{"compound": "Y3AuS6", "space_group": "P-1", "method": "r²SCAN", "nearest-neighbour bond length d(Au–S) [angstrom]": 2.37, "nearest-neighbour bond length d(Y–S) [angstrom]": 2.71}
{"compound": "Zr4NiSi", "space_group": "I422", "method": "r²SCAN", "density of states at the Fermi energy [per eV per atom]": 0.98}